formula; space group; system; method; remark; result
m-ZrO2; -; substitutional Os impurity at the Zr site, net spin 1 μB at charge -3 and 0 μB at charge -4, in a metastable form at charge -4; HISS; "one charge is never the lowest (negative U); it has rearranged away from the named sites; such values missed their lab check"; "E_rel (q = -3, from the q = -4 geometry) 0.86 eV; Huang-Rhys parameter for charge state -3, from the relaxed geometry of charge state -4 18; accepting-mode phonon energy ħΩ for charge state -3, along the -3/-4 configuration coordinate 40 meV; E_rel (q = -4, from the q = -3 geometry) 0.79 eV; Huang-Rhys parameter for charge state -4, from the relaxed geometry of charge state -3 16; accepting-mode phonon energy ħΩ for charge state -4, along the -3/-4 configuration coordinate 40 meV"
interstitial H in amorphous In2O3; -; 180-atom sample no. 2; DFT-HSE06; "a learned potential made the glass; not checked against measurements; the RPA puts such levels lower in energy"; "(+1/-1) transition level below the conduction band minimum (most stable site for each charge state, hydride only for charge -1) -1.47 eV; trap depth below EC of the (+1/-1) level, with the energetically preferred site taken for each charge -1.22 eV"
gas-phase dissociative ionization e⁻ + SiI(OMe) → Si(OMe) + I⁺ + 2 e⁻; -; -; PBE0-D3(BJ)//ωB97X-D3(BJ); not checked against measurements; thermochemical reaction threshold ΔE(0 K) 13.55 eV
H at the (10-13)[1-210] symmetric tilt grain boundary of hcp Ru; -; most stable site, one solute atom per 0.67 nm²; DFT-r2SCAN; -; "distance from the H solute to the nearest Ru atom 1.92 Å; Bader charge on the H solute atom -0.20 e; Voronoi atomic volume of segregated H 8.5 Å³"
amorphous In-Zn mixed oxide with a molar In-to-Zn ratio of 1:3; -; "In atom (bonded to 5 O; to 6 O without the defect; 2.40 Å from the defect) at an O vacancy (charge 0; the missing O was bonded to 2 In and 2 Zn; nearest metals Zn at 1.5 Å, In at 1.9 Å, In at 2.4 Å, Zn at 2.6 Å and Zn at 3.0 Å)"; DFT-r2SCAN; "not checked against measurements; a learned potential made the glass; it may ionize in a larger cell; includes a lasting rearrangement of the glass; with the core hole its sign may differ"; "In 1s binding energy shift without final-state effects, relative to the In average in the defect-free film 0.31 eV; initial-state indium 1s core-electron binding energy minus that of the same atom without the defect 0.38 eV"
oxygen at a Σ5 coincidence-site-lattice symmetric tilt boundary in fcc Rh, (210) plane and [001] tilt axis; -; interstitial, 1.24 solute atoms per nm²; r²SCAN + Landauer transport; "this method missed its lab check on pure metals' clean boundaries; may not be converged"; "solute-induced increase in specific grain boundary resistance 0.027 fΩ m²; RA 0.335 fΩ m²; mean electron reflectance 44.1 %; Landauer conductance divided by cross-sectional area 1.316 ×10¹⁵ S/m²"
amorphous InGaZnO4 surface with OH at an areal density of 6.9 nm⁻²; -; "surface Zn atom (bonded to H and 3 O; 3.4 Å below the adsorbate-free surface's top heavy atom) beside intact adsorbed SiHCl3, coverage 0.86 per nm²"; r²SCAN+rVV10; "one small patch, and a learned potential made the glass; the surface is metastable, as it has a lower form; at best metastable, as a reacted form is lower; a bond of the surface opens"; "interatomic distance between bonded Zn and H atoms 1.72 Å; shortest Zn–O bond length 1.88 Å; distance from Zn to its farthest bonded O neighbor 2.06 Å"
Nb-Be compound NbBe12; I4/mmm; r2SCAN structure; LAK + Boltzmann transport with a constant relaxation time; the same calculation in r2SCAN missed its lab check on Hall coefficients for a constant mean free path; "weak-field ordinary Hall coefficient at 295 K with the magnetic field along the a axis 4.55 ×10⁻¹⁰ m³/C; low-field ordinary Hall coeff. (295 K, B ∥ c, n-type negative) 9.23 ×10⁻¹⁰ m³/C; ordinary ⟨RH⟩ (295 K, B → 0, orientation average) 6.11 ×10⁻¹⁰ m³/C"
isolated Cu adatom on Mo(110) with 25% Au in the top layer; -; -; RPBE; "the same calculation in r2SCAN+rVV10 missed its lab check on metal adatoms; the added element's arrangement is assumed"; energy of adsorption from the free atom (negative for stable adsorption) -2.916 eV
the gas-phase dissociative ionization e⁻ + ZnH(NMe2) → ZnH + NMe2⁺ + 2 e⁻; -; -; r²SCAN-D4//ωB97X-D3(BJ); "not checked against measurements; a ground state's spin is unsure; the ion is taken intact, though it has a lower isomer"; thermochemical reaction threshold ΔE(0 K) 11.36 eV
a-SiO2 slab with 4.1 surface OH per nm²; -; reaction O-H* + SiH2I2 → O-SiH2I* + HI, 1.45 nm² cell, gas at 10 Pa; transition-state theory on ωB97M-V//r²SCAN+rVV10; "r2SCAN+rVV10 missed its lab check on sticking probabilities; one patch of a glass that a learned potential made; the slab has a lower form"; "Arrhenius Ea of the reaction from the adsorbed state at 250 °C 0.94 eV; log10 k_fwd (k_fwd in s⁻¹, adsorbed reactant) at 250 °C 2.6; base-10 logarithm of the reverse rate coefficient in s⁻¹ at 250 °C 2.5; log10 of the reactive sticking probability at 250 °C -8.0"
MoF6* + SiCl3* → MoF5* + SiCl3F* step on the (110) surface of Mo3Si with Si termination; -; -; harmonic transition-state theory on r²SCAN+rVV10//rev-vdW-DF2; "the same calculation in rev-vdW-DF2 missed its lab check on barriers; the saddle is only one stage's, and another may be higher; DFT didn't follow the whole path"; "log10 of the forward rate constant in s⁻¹ at 200 °C, per site at unit coverages 0.2; log10 of the forward rate constant in s⁻¹ at 300 °C, per site at unit coverages 2.0; log10 of the forward rate constant in s⁻¹ at 400 °C, per site at unit coverages 3.3; common logarithm of the rate constant of the back reaction in s⁻¹ per site, at 300 °C and unit coverages -0.2"